Compound  Case  Method  Remark  Result
Zn at the Σ11 (332)[1-10] symmetric tilt grain boundary in bcc Mo  substituting for Mo 0.7 Å from the boundary plane, one solute atom per 0.93 nm²  r²SCAN  this method missed its lab check  impurity segregation energy with respect to the substitutional position in bulk Mo (negative = attractive) -0.66 eV
Co at the coincidence-site interface joining Mo(001) to TiN(001)  areal solute density 1/0.79 nm⁻², commensurate 8:9 surface cells, θ = 45°, ε(TiN) = -0.7%, -0.7%  r²SCAN  not checked against measurements; an idealized interface, with no sites tried inside the TiN  solute segregation energy to the lowest-energy site from a substitutional site in bulk Mo (negative if bound) -2.14 eV
P at the coincidence interface of Mo(110) with bcc Ta(110)  substituting on the most open Mo site, one solute atom per 0.63 nm², matched at 9:8 surface cells, rotated by 19.5°, Ta strained by 1.1% and 1.1%  r²SCAN  not checked against measurements; an idealized interface, with no sites tried inside the Ta; an atom of the conductor has entered the other material  impurity segregation energy with respect to the substitutional position in bulk Mo (negative = attractive) -1.98 eV
Cu at the Mo(110)/Ru(0001) coincidence interface  interfacial solute density of one atom per 1.05 nm², 15:16 surface cells in coincidence at 24.7°, ruthenium layer strained by 3% and 0.9%  RPBE  not checked against measurements; an idealized interface, with no sites tried inside the Ru  solute segregation energy to the lowest-energy site from a substitutional site in bulk Mo (negative if bound) -0.58 eV